Calculated properties

HSE06+D3(BJ) gives Mo2TaS2Se4 in P3m1 an electronic DOS in a window of about ±0.2 eV centered on the Fermi energy of 0.206 states/eV per atom.

HSE12 predicts that PuGe in Pnma (+1.5% biaxial strain in the (100) plane, other dimensions held) has an electronic DOS in a window of about ±0.2 eV centered on the Fermi energy of 0.269 states/eV per atom, a DOS spin polarization near EF of 8.28 % and a maximum site-projected spin moment of 5.036 Bohr magnetons.

DFT-LDA gives Ti6NiAs2 in P-62m an electronic DOS in a window of about ±0.2 eV centered on the Fermi energy of 0.824 states/eV per atom.

BEEF-vdW gives SnCo2Zr2 in P4/mbm (-1.5% strain applied along the [001] axis) an electronic DOS in a window of about ±0.2 eV centered on the Fermi energy of 0.774 states/eV per atom, an elastic strain energy of 1.286 meV/atom and a stress along the uniaxial loading direction (positive for tension) of -1.802 GPa.

r²SCAN+rVV10 gives ζ′-SnAu5 ((0001) plane strained biaxially by +1.5%) (remark: doubtful: the k-mesh, or the interpolation on it, may be too coarse) an electronic DOS in a window of about ±0.2 eV centered on the Fermi energy of 0.294 states/eV per atom.

optB88-vdW predicts that Sn4Zn2Ba3 in C2/m ((001) biaxial strain, ε∥ = +2%, ε⊥ = 0) has an electronic DOS in a window of about ±0.2 eV centered on the Fermi energy of 0.242 states/eV per atom.

optB88-vdW predicts that RuCr2 in Fd-3m (3 GPa) has an electronic DOS in a window of about ±0.2 eV centered on the Fermi energy of 0.752 states/eV per atom.

rVV10 gives SnTaZrS6 in Cm an electronic DOS in a window of about ±0.2 eV centered on the Fermi energy of 0.275 states/eV per atom.